BaC2O4 in P-1 by r²SCAN => elastic modulus c24 14.1 GPa, elastic modulus c25 -11.1 GPa, elastic modulus c26 4.5 GPa, elastic modulus c34 21.8 GPa, elastic modulus c35 -6.4 GPa, elastic modulus c36 -2.7 GPa
CuIn₂Ga₈ in P4/mmm by r²SCAN => elastic modulus c11 87.7 GPa, elastic modulus c12 48.4 GPa, elastic modulus c13 36.8 GPa, elastic modulus c33 61.4 GPa, elastic modulus c44 6.6 GPa, elastic modulus c66 8.7 GPa
MgCoP₄O₁₂ in C2/c by r2SCAN+U => elastic modulus c11 93.8 GPa, elastic modulus c12 37.2 GPa, elastic modulus c13 41.4 GPa, elastic modulus c22 144 GPa, elastic modulus c23 63.8 GPa, elastic modulus c33 115 GPa
ZrGaAl6 in Cmmm by r²SCAN => elastic modulus c44 32.8 GPa, elastic modulus c55 79.1 GPa, elastic modulus c66 68.8 GPa
Y₃Mg₃PdAg₂ in P6̄2m by r²SCAN => elastic modulus c11 86.0 GPa, elastic modulus c12 51.0 GPa, elastic modulus c13 59.8 GPa, elastic modulus c33 76.3 GPa, elastic modulus c44 27.1 GPa
C₁₀H₁₄CdN₈O₂ in P1̄ by r2SCAN+rVV10 => elastic modulus c45 1.6 GPa, elastic modulus c46 -1.4 GPa, elastic modulus c56 3.2 GPa
V9O17 in P-1 by r2SCAN+U => elastic modulus c45 -2.0 GPa, elastic modulus c46 13.5 GPa, elastic modulus c56 -21.2 GPa
C₄H₈Cl₃MoO₂ in P1̄ by r2SCAN+rVV10 => elastic modulus c24 0.0 GPa, elastic modulus c25 1.6 GPa, elastic modulus c26 -2.9 GPa, elastic modulus c34 3.3 GPa, elastic modulus c35 -1.6 GPa, elastic modulus c36 -0.9 GPa